DFT results

CrS (chromium monosulfide) (space group #194) | vdW-DF2 (remark: not the ground state) | net moment: 1.73 μB/atom
Au5 Mo1 (space group #189), under biaxial strain of +2% in the (0001) plane | GGA-PBEsol | net moment: 0.11 μB/atom